Formula	Symmetry	System	Method	Result
ZnO (zinc monoxide)	-	aluminum replacing zinc (Al(Zn)), charge +1	DFT-r2SCAN	d_Al–O (4 nearest O) 1.79 Å; Al–O bond-stretching force constant (4 nearest O neighbours) 11.9 eV/Å²
monoclinic hafnium dioxide	-	aluminum replacing hafnium (Al(Hf)), charge -1	DFT-PBEsol	distance from Al to each of its 4th through 5th closest O neighbors 2.07 Å; bond-stretching force constant k between Al and its 4th through 5th closest O atoms -1.3 eV/Å²; interatomic distance r(Al–O) to the 6th closest O atom 2.11 Å; bond-stretching force constant k between Al and its 6th closest O atom -2.2 eV/Å²; interatomic distance r(Al–O) to the 7th closest O atom 2.73 Å; bond-stretching force constant k between Al and its 7th closest O atom -1.8 eV/Å²
bixbyite In2O3	Ia-3	Al on In's site, S6-symmetric In site, neutral	DFT-r2SCAN	d_Al–O (6 nearest O) 1.99 Å; Al–O bond-stretching force constant (6 nearest O neighbours) 1.0 eV/Å²